First-principles data

Formula; Symmetry; System; Method; E_form [eV atom⁻¹]
tetragonal AuIn3La; I4mm, tetragonal; -; r2SCAN; -0.62
M-type LuO4Ta; C2/c, monoclinic; -; r2SCAN; -3.52
orthorhombic AuCa2N; Cmcm, orthorhombic; -; PET-OMAD-S (machine-learned potential); -0.84
rhombohedral AgAuCdCuSc4; R-3m, rhombohedral; 2 + 2 superlattice; r2SCAN; -0.44